Task: estimate the r²SCAN result for TaNbAsSb [Cm].
Answer: mean Sb-site bond distance (CN = 6) 2.806 Å

Q: What does PBEsol give for monoclinic Na₂SbTe₄Y [P2/m]?
A: The mean Sb-site bond distance (CN = 6) is 3.053 Å.

Q: What does rev-vdW-DF2 give for BiSbSe4 [C2/m]?
A: The mean Sb-site bond distance (CN = 6) is 2.857 Å.

Task: estimate the r²SCAN result for Y6Sb5S [C2/m].
Answer: mean Sb-site bond distance (CN = 6) 3.071 Å

Q: What does HSE06 give for monoclinic LuO₄Sb [P2₁/c]?
A: The mean Sb-site bond distance (CN = 6) is 1.980 Å.

Task: estimate the r²SCAN result for monoclinic ordered In₀.₆Al₀.₄Sb [C2/m].
Answer: mean Sb-site bond distance (CN = 6) 2.980 Å

Q: What does r²SCAN give for monoclinic AsSbTe₃ [P2₁/m]?
A: The mean Sb-site bond distance (CN = 6) is 3.101 Å.

Q: What does r²SCAN give for monoclinic ordered Sc₃Sb₂Se₀.₅S₀.₅ [C2]?
A: The mean Sb-site bond distance (CN = 6) is 2.895 Å.

Task: estimate the r²SCAN result for monoclinic Al₃In₂Sb₇Sc₂ [Cm].
Answer: mean Sb-site bond distance (CN = 6) 2.955 Å